First-principles data

Q: What does r2SCAN meta-GGA give for amorphous Al90Ti10 oxide (remark: a learned potential made the glass)?
A: The DC dielectric constant is 10.2.

Task: estimate the r2SCAN meta-GGA result for a-Ge0.12As0.3Te0.26S0.32 (remark: a learned potential made the glass).
Answer: DC dielectric constant 13.0

Q: What does r2SCAN meta-GGA give for amorphous Sn36In28Zn18Zr18 oxide (remark: a learned potential made the glass)?
A: The DC dielectric constant is 15.2.

Q: What does r2SCAN meta-GGA give for amorphous Zr72Ta21Lu7 oxide (remark: a learned potential made the glass)?
A: The DC dielectric constant is 21.1.

Task: estimate the r2SCAN meta-GGA result for a-Al0.4Nb0.28Hf0.25Sc0.07O1.905 (remark: a learned potential made the glass).
Answer: DC dielectric constant 13.4

Task: estimate the r2SCAN meta-GGA result for amorphous La55Si45 oxynitride with 44% N (remark: a learned potential made the glass).
Answer: DC dielectric constant 20.2

Q: What does r2SCAN meta-GGA give for a-Ge0.21Sb0.1Te0.09Se0.6 (remark: a learned potential made the glass)?
A: The DC dielectric constant is 11.5.

Task: estimate the r2SCAN meta-GGA result for amorphous In56Mg21Ga16W7 oxide (remark: a learned potential made the glass).
Answer: DC dielectric constant 16.0